Computed values

At the rSCAN level, hexagonal SrPt$_{3}$Ga$_{2}$ (#191) shows a density of states within about 0.2 eV of the Fermi energy of 0.238 states/eV per atom.
At the MS1 level, orthorhombic BaSrPdAg (#38) (biaxially strained by -1% in the (001) plane) shows a density of states within about 0.2 eV of the Fermi energy of 0.502 states/eV per atom, a mean Fermi speed of 5.064 10⁵ m/s, an E$_{strain}$ of 1.082 meV per atom and an average in-plane stress (tensile positive) of -0.518 GPa.
At the rVV10 level, monoclinic ZrTiSe$_{4}$ (#10) (uniaxial strain ∥ [010]: -3%) shows a density of states within about 0.2 eV of the Fermi energy of 0.215 states/eV per atom, an E$_{strain}$ of 6.666 meV per atom and a uniaxial stress σ (positive in tension) of -2.965 GPa.
According to LDA (VWN), tetragonal AuCuSn (#139) has a density of states within about 0.2 eV of the Fermi energy of 0.298 states/eV per atom.